Simulation summary

cadmium zinc telluride (Cd7ZnTe8) in No. 216, (110) surface plane, outermost layer Cd3ZnTe4, subsurface Te, from the bulk band edges
functional: HSE06
ionization energy: 5.75 eV

beta-SnB4O7, boron vacancy (V_B), crystallographic site 4b, atomic coordinates (0.25, 0.82, 0.91)
functional: r2SCAN with HSE06 band edges
remark: further charges may be stable
unpaired electrons (charge 0): 1
unpaired electrons (charge -1): 2
unpaired electrons (charge -2): 1
unpaired electrons (charge -3): 0.00

TiScSbO6 in No. 163, interstitial hydrogen atom (H_i)
functional: r2SCAN with HSE06 band edges
remark: further charges may be stable
transition level above valence band (+1/0): 3.71 eV
transition level below conduction band (+1/0): 0.72 eV

DyPS4 in No. 142, fluorine atom occupying a sulfur lattice site (F_S), Wyckoff site 32g, x = 0.09, y = 0.11, z = 0.0
functional: r2SCAN with HSE06 band edges
zero phonon line (electron capture at charge 0): 1.71 eV
relaxation energy (electron capture at charge 0): 0.88 eV
mean phonon energy (electron capture at charge 0): 39 meV
lower bound on the Huang Rhys factor (electron capture at charge 0): 22.9
classical barrier to nonradiative capture (electron capture at charge 0): 0.20 eV
emission peak if radiative (electron capture at charge 0): 0.83 eV